DFT results

Within HSE06, Hf-site W (WHf) in HfO₂ (space group Pca2₁) (charge -2, spin 1, about C1 symmetry, nucleus: Hf with 7 O at 2.05 to 2.24 Å, 3.39 Å from the atom with the most spin) (remark: this charge is never the stable one; the electron may be partly the host's own) is found to have a net spin on the atom (in its Voronoi cell) of 0.006 electrons, a net s spin on the atom (in its PAW sphere) of 0.001 electrons and a net d spin on the atom (in its PAW sphere) of 0.005 electrons.